Calculated properties

| formula | symmetry | system | method | result |
|---|---|---|---|---|
| alpha-aluminum(III) oxide | R-3c, #167 | Nb$_\text{Al}$ center, charge +1, spin 1/2, about C1 symmetry, nucleus: Al with 6 O at 1.84 to 1.98 Å, 3.29 Å from the atom with the most spin | DD-PBE0 on HSE06 geometries | quadrupole coupling constant C$_Q$(²⁷Al) 2.36 MHz; net spin within the atom's Voronoi cell 0.004 electrons |
| wurtzite AlN | P63mc | Pd on Al's site, charge -2, spin 1/2, about Cs symmetry, nucleus: Al with 4 N at 1.82 to 1.92 Å, 3.09 Å from the atom with the most spin | HSE06 | quadrupole coupling constant C$_Q$(²⁷Al) -6.85 MHz; η 0.72; net spin within the atom's Voronoi cell 0.004 electrons; PAW-sphere s spin population of the atom -0.001 electrons; d-orbital spin population in the atom's PAW sphere 0.002 electrons |